Computed values

compound	case	theory	²⁷Al nuclear quadrupole coupling constant (NQCC) [MHz]	asymmetry of the EFG tensor	site spin magnetisation (Voronoi-cell integration) [electrons]	atomic s spin population ρ$_s$ (PAW sphere) [electrons]	net p-electron spin within the atom's projector augmented-wave sphere [electrons]	d-projected spin magnetization within the atom's PAW sphere [electrons]
wurtzite AlN	$\mathrm{Ga_{Al}}$-$\mathrm{Zr_{Al}}$ associate, charge 0, spin 1/2, about Cs symmetry, nucleus: Al with 4 N at 1.85 to 1.90 Å, 3.25 Å from the atom with the most spin, mean of 2 alike	DFT-HSE06	2.37	0.78	0.009	0.001	0.001	0.001